Computed values

Compound  Case  Theory  Remark  Core-level O 1s binding-energy shift (relative to O bonded to C in gaseous benzaldehyde) [eV]
silylated SiO2 (α-cristobalite, (101) face) with 2.4 –OSi(CH₃)₃ and 2.4 residual OH per nm²  O atom (in a molecule with no bond to the surface; bonded to C; accepting an H bond from O) of intact adsorbed benzaldehyde, coverage 0.61 per nm²  HSE06 ΔSCF on r²SCAN+rVV10 geometries  not checked against measurements; one of several forms of this termination; at best metastable, as a reacted form is lower  -0.34